| Compound | Symmetry | Case | Theory | Calculated band gap [eV] |
|---|---|---|---|---|
| Co₂Ni₂SiGe₃ | P1, #1 | 2 + 2 superlattice | PBE | 0.00 |